Calculated properties

DFT (LDA) gives Zr4Zn2ON [Amm2] (remark: doubtful: it includes the strain energy of another functional's geometry) a formation energy per atom of -1.45 eV/atom. MS-B86bl gives YRhPO [#129] (remark: doubtful: it includes the strain energy of another functional's geometry) a formation energy per atom of -2.04 eV/atom. MACE-MPA-0 (machine-learned potential) gives CaPd2Au4 [I4/mmm] a formation energy per atom of -0.42 eV/atom. DFT-PBEsol gives ordered Ga0.5Al0.5Sb0.75P0.25 [#6] a formation energy per atom of -0.16 eV/atom.